Computed values

barium zinc pyrovanadate (space group P21/c, monoclinic), free carriers (electrons) / HSE06 + spin-orbit coupling (remark: The electrons are so heavy that they may hop rather than move in bands, which the calculation assumes) / Seebeck coefficient at 300 K (doping 1e+18 per cm³) -744 μV/K / Seebeck coefficient at 300 K (doping 1e+19 per cm³) -546 μV/K / Seebeck coefficient at 300 K (doping 1e+20 per cm³) -348 μV/K / Seebeck coefficient at 300 K (doping 1e+21 per cm³) -152 μV/K
Ca2SeS (space group R-3m), holes / r²SCAN + spin-orbit coupling / Seebeck coefficient at 300 K (doping 1e+18 per cm³) 450 μV/K / Seebeck coefficient at 300 K (doping 1e+19 per cm³) 261 μV/K / Seebeck coefficient at 300 K (doping 1e+20 per cm³) 122 μV/K / Seebeck coefficient at 300 K (doping 1e+21 per cm³) 41 μV/K
hexagonal antiperovskite Ba3BiN, valence-band holes / r²SCAN + spin-orbit coupling (remark: The undoped crystal's own electrons and holes change the coefficient by 10 μV/K or more up to 10¹⁸ per cm³ at 900 K, and the second set's often at heavier doping and lower temperature too. Those values hang on the gap, and on giving electrons and holes the same relaxation time. r2SCAN usually makes a gap too narrow. HSE06 gives these bands a gap of 0.99 eV) / Seebeck coefficient at 300 K (doping 1e+18 per cm³) 369 μV/K / Seebeck coefficient at 300 K (doping 1e+19 per cm³) 187 μV/K / Seebeck coefficient at 300 K (doping 1e+20 per cm³) 63 μV/K / Seebeck coefficient at 300 K (doping 1e+21 per cm³) 27 μV/K
magnesium molybdate (space group Cmcm, orthorhombic), free carriers (electrons) / r²SCAN + spin-orbit coupling (remark: The electrons are so heavy that they may hop rather than move in bands, which the calculation assumes) / Seebeck coefficient at 300 K (doping 1e+18 per cm³) -829 μV/K / Seebeck coefficient at 300 K (doping 1e+19 per cm³) -630 μV/K / Seebeck coefficient at 300 K (doping 1e+20 per cm³) -432 μV/K / Seebeck coefficient at 300 K (doping 1e+21 per cm³) -235 μV/K
Sr3SeS2 (space group P-3m1, trigonal), valence-band holes / r²SCAN + spin-orbit coupling / Seebeck coefficient at 300 K (doping 1e+18 per cm³) 484 μV/K / Seebeck coefficient at 300 K (doping 1e+19 per cm³) 293 μV/K / Seebeck coefficient at 300 K (doping 1e+20 per cm³) 141 μV/K / Seebeck coefficient at 300 K (doping 1e+21 per cm³) 44 μV/K
magnesium niobate (space group P42/mnm, tetragonal), valence-band holes / r²SCAN + spin-orbit coupling / Seebeck coefficient at 300 K (doping 1e+18 per cm³) 578 μV/K / Seebeck coefficient at 300 K (doping 1e+19 per cm³) 381 μV/K / Seebeck coefficient at 300 K (doping 1e+20 per cm³) 193 μV/K / Seebeck coefficient at 300 K (doping 1e+21 per cm³) 54 μV/K
Li2PtF6 (space group P42/mnm), electrons / r²SCAN + spin-orbit coupling / Seebeck coefficient at 300 K (doping 1e+18 per cm³) -781 μV/K / Seebeck coefficient at 300 K (doping 1e+19 per cm³) -583 μV/K / Seebeck coefficient at 300 K (doping 1e+20 per cm³) -384 μV/K / Seebeck coefficient at 300 K (doping 1e+21 per cm³) -184 μV/K
ZrPtGe (space group Pnma), holes / r²SCAN + spin-orbit coupling (remark: The undoped crystal's own electrons and holes change the coefficient by 10 μV/K or more up to 10²⁰ per cm³ at 300 K, up to 10²¹ at 600 K and up to 10²¹ at 900 K, and the second set's often at heavier doping and lower temperature too. Those values, of which some even have their sign reversed, hang on the overlap, and on giving electrons and holes the same relaxation time. HSE06 gives these bands no gap) / Seebeck coefficient at 300 K (doping 1e+18 per cm³) -27 μV/K / Seebeck coefficient at 300 K (doping 1e+19 per cm³) -25 μV/K / Seebeck coefficient at 300 K (doping 1e+20 per cm³) 1 μV/K / Seebeck coefficient at 300 K (doping 1e+21 per cm³) 59 μV/K